Simulation summary

## TaNbC (P3m1)
PET-MAD-S 1.6 (machine-learned potential) results
cell volume per atom: 14.0 Å^3/atom

## monoclinic ordered Sn0.75Ge0.25O2 (P2/m, monoclinic)
DFT-PBE results
calculated largest gap near EF: 0.600 eV
calculated HOMO-LUMO energy gap ΔEHL: 0.600 eV

## monoclinic InY3O6 (Pc, monoclinic)
MACE-MPA-0 (machine-learned potential) results
shear modulus (VRH average): 56.86 GPa
VRH Young's modulus: 150.3 GPa
maximum zone-centre phonon frequency ω_max of the modelled cell: 552.8 1/cm
ΔH_mix relative to In2O3 (Pbcn) and Y2O3 (Pbcn): 9.452 meV/atom
polycrystalline Poisson's ratio ν (Hill average): 0.322
longitudinal wave velocity of the polycrystalline aggregate: 6.191 km/s

## hexagonal GaSe (gallium selenide) (P-6m2, hexagonal), nanosheet, 3 layers
r2SCAN+D3(BJ) results
calculated minimum direct energy gap: 1.712 eV
experiment: bulk GaSe (ε, P-6m2): smallest direct gap 2.03 eV (single crystal, optical absorption)

## anatase-type zirconia, (110) slab, 5.7 Å film
HSE06@PBE results
E_vac − E_CBM: 2.13 eV
experiment: ZrO2 (phase not stated): electron affinity 2.5 eV

## monoclinic BaSrSbVO6 (Pm, monoclinic)
DFT-PBE results
magnetization M: 0.07 μB/atom

## roquesite (copper indium sulfide)
DFT-PBE results
length of lattice vector a: 5.571 Å
lattice constant c: 11.22 Å
density ρ: 4.625 g/cm³
mean nearest-neighbour distance: 2.374 Å
shortest interatomic contact: 2.327 Å
experiment: a = 5.528, c = 11.08 Å (chalcopyrite, 298 K), density 4.75 g/cm³ (chalcopyrite)

## MoAs (P63/mmc), neutral As interstitial, 32-atom cell
DFT-PBEsol results
largest atomic shift in the host crystal: 0.769 Å

## cubic TlCsF3 (Fm-3m, cubic)
DFT-PBE results
cell volume per atom: 23.2 Å^3/atom

## NaCl-type tin selenide
DFT-HSE06 results
calculated largest gap near EF: 0.272 eV
calculated HOMO-LUMO energy gap ΔEHL: 0.272 eV
experiment: SnSe (B29, Pnma): band gap 0.88 eV

## Li2NbBiO6 (R-3), (11-20) surface, 5.2 Å film
DFT-PBEsol results
calculated bandgap energy: 1.15 eV

## trigonal Sn2CSi9 (P3, trigonal)
GFN1-xTB (tight binding) results
cell volume per atom: 20.7 Å^3/atom